We ran r²SCAN on a Ge2Pd5(20-1) slab (C2/c, monoclinic) and found that its work function is 4.81 eV.
When a Ba40Bi15CMoO15(101) slab (Cm, monoclinic) is calculated with r2SCAN+rVV10, the surface energy is 0.45 J/m².
We ran r2SCAN+rVV10 on the (01-12) surface of Mg5TeSe4 (R3m) and found that its surface energy is 0.70 J/m².
When Cd28Li3Se32V (P-42m, tetragonal) is calculated with r²SCAN, the shear modulus is 14 GPa and the Young's modulus is 37 GPa.
We ran r²SCAN on AsHf2Te (P63/mmc, hexagonal) and found that its shear modulus is 48 GPa and its Young's modulus is 126 GPa.
When a B6CP6Si(11-26) slab (R3m, rhombohedral) is calculated with r2SCAN+rVV10 (remark: may be polar), the surface energy is 2.61 J/m².
We ran r2SCAN+rVV10, averaged at 300 K on F7GaPb (Imma, orthorhombic) and found that its mean hole mass is 19.12 mₑ.
When SbTe5 (C2, monoclinic) is calculated with r2SCAN+D4, the energy of formation is -0.02 eV per atom.
We ran HSE06 on O16ReVW2Zr2 (P1, triclinic) and found that its calculated band gap is 3.59 eV.
We ran a calculation of effective masses (r2SCAN on HSE06's structure, without spin-orbit coupling) on B2C3N6 (R-3c, rhombohedral) (remark: or more) and found that its hole mass in the heaviest direction is 50 mₑ.
When Cu(NO3)2 (cupric nitrate) (I41/a, tetragonal) is calculated with r2SCAN+U+rVV10, the calculated band gap is 2.27 eV.
When N3SbTh3 (C2/m, monoclinic) is calculated with r²SCAN, the shear modulus is 48 GPa and the Young's modulus is 125 GPa.
We ran r²SCAN on Ca4Fe5Ni6 (P-62m, hexagonal) and found that its net moment is 1.12 μB per atom.
When C2F6S (P21/m, monoclinic) is calculated with HSE06, the calculated least direct gap is 6.54 eV.
We ran HSE06 on PbSi2O5 (P21/c) and found that its calculated least direct gap is 5.27 eV and its density is 4.94 g/cm³.
When K_Ba in Ba3PtS4Se2Zr (Cc, monoclinic) is calculated with the study of a defect (r2SCAN, against HSE06's band edges, with one trapped carrier's self-interaction removed), the defect's formation energy in mid-gap, under the growth that favours it is 0.08 eV.
When Na2O13Si6 (P21, monoclinic) is calculated with r²SCAN, the net moment is 0.00 μB per atom.
When Cu5Pt4 (I4/mmm, tetragonal) is calculated with r²SCAN, the density is 15.29 g/cm³, the energy above competing phases is 40 meV/atom, the cohesive energy is 4.83 eV/atom and the states at Fermi level is 0.66 per eV per atom.
When the (101) surface of Hf2Pt2In (P42/mnm) is calculated with r²SCAN, the adsorption energy of whole CH4 in r2SCAN is -0.20 eV.
We ran r²SCAN on Li31MnO8SeCl15 (P2) and found that its calculated band gap is 2.72 eV.
When V_O^{×} in O4PbSc2 (Pnma, orthorhombic) (at the O-rich extreme) is calculated with r²SCAN, the defect formation energy is 4.97 eV.
When InAlF6 (R-3) is calculated with HSE06, the calculated band gap is 7.75 eV.
When BaCu2O4 (Cmmm, orthorhombic) is calculated with r2SCAN+U, the calculated band gap is 1.22 eV.
We ran r²SCAN on a dilute Cu impurity in CN4Zr5 (C2/m, monoclinic) and found that its heat of solution of Cu is 1.88 eV, its heat of solution of Cu at saturation is 1.88 eV, its change of volume by one atom of Cu is -0.9 Å³ and its excess of the heat at saturation over that from the element is 0.00 eV.